We ran r²SCAN on an O atom (bonded to 1 In, 1 Ga and 1 Zn; 2.79 Å from the defect) at an O vacancy holding two H (charge +2; as one H on metal and a hydroxyl; the missing O was bonded to 2 In, 1 Ga and 1 Zn; nearest metals Ga at 1.9 Å, In at 2.2 Å, In at 2.6 Å, Zn at 2.6 Å and Zn at 3.5 Å) in underdense amorphous InGaZnO4 of density 4.75 g/cm³ (remark: not checked against measurements; a learned potential made the glass; without the cell's charged background, about 0.2 eV higher per unit of positive charge; with the core hole its sign may differ) and found that its initial-state contribution to the O 1s binding energy shift from the average over O atoms in the defect-free film is 0.26 eV and its initial-state ΔBE(O 1s) vs. the same atom without the defect is 0.28 eV.